{"compound": "Ti4SnBiN2(11-20) surface", "space_group": "P-6m2, hexagonal", "system": "6.4 Å thin film", "method": "r²SCAN", "density of electronic states g(E) within roughly 0.2 eV on either side of the Fermi level [states/eV per atom]": 0.603}
{"compound": "Zr2CrN3", "space_group": "Immm", "system": "(010) surface, 4.5 Å film", "method": "GGA-PBEsol", "net spin moment [μ_B/atom]": 0.49}
{"compound": "ZrPtSi2", "space_group": "Cmcm, orthorhombic", "method": "HISS", "density of electronic states g(E) within roughly 0.4 eV on either side of the Fermi level [states/eV per atom]": 0.177}
{"compound": "Hg4Zn2Se3S3", "space_group": "Cm, monoclinic", "method": "PET-MAD-S 1.6 (machine-learned potential)", "mean atomic volume [A^3/atom]": 25.6}
{"compound": "La5AgIn4", "space_group": "P4/mmm, tetragonal", "method": "r²SCAN", "enthalpy of formation [eV atom⁻¹]": -0.57}
{"compound": "Cs2PbSn2Te4", "space_group": "C2/m, monoclinic", "system": "neutral native Pb interstitial, 27 atoms per supercell, pure elements as reference", "method": "DFT-LDA", "remark": "doubtful: it includes the strain energy of another functional's geometry", "defect formation enthalpy ΔHf [eV]": 0.70}
{"compound": "Co2BiO6(11-20) surface", "space_group": "P-31m, trigonal", "system": "7.3 Å thin film", "method": "DFT-LDA", "remark": "doubtful", "workfunction [eV]": 6.53}
{"compound": "Cr2Mn(10-10) surface", "space_group": "P-3m1, trigonal", "system": "10.2 Å thin film", "method": "GGA-PBEsol", "workfunction [eV]": 4.34}
{"compound": "Co2GaAl(110) surface", "space_group": "Fm-3m, cubic", "system": "4.0 Å thin film", "method": "r²SCAN", "remark": "doubtful: the cells may be in different spin or electronic states, so their differences needn't come from the stated change", "workfunction [eV]": 4.52}
{"compound": "Mo2CoRh3Cu2", "space_group": "C222, orthorhombic", "method": "SevenNet-l3i5 (machine-learned potential)", "bulk modulus K [GPa]": 203}
{"compound": "Sc4PdZnAl2", "space_group": "R-3m, rhombohedral", "system": "neutral Zn-on-Sc antisite (next to 4 Al, 3 Pd and 1 Zn), 32 atoms per supercell", "method": "r²SCAN", "average displacement of first-nearest-neighbor atoms away from the defect site [Å]": -0.061, "displacement d_max of the most displaced host atom [Å]": 0.344}
{"compound": "Rh2WO6(001) surface", "space_group": "P42/mnm, tetragonal", "system": "13.5 Å thin film", "method": "rMS-RPBEl", "electron affinity χ [eV]": 3.85}